Calculated properties

Crystal & Space group & System & Theory & Result \\
\hline
RuPS (001) surface & P21/c & 10.8 Å thick layer & MVS & calculated energy band gap 0.44 eV \\
tetragonal perovskite SrHfO3 & - & Y-for-Hf substitution, 1 out of 6 & r²SCAN & unit-cell parameter a 5.765 Å; unit-cell parameter c 8.407 Å; relative change in mean atomic volume 2.161 % \\